formula; space group; theory; remark; E_mix (ref. ScGa2AlN4 and ScB2AlN4, both P3m1) [meV atom⁻¹]
trigonal Sc3Ga2B4Al3N12; P3, #143; GGA-PBEsol; doubtful: the cell and its end members may not have kept one structure; -19.39
trigonal Sc3GaB5Al3N12; P31m, #157; optB86b-vdW; doubtful: it includes the strain energy of another functional's geometry; -5.092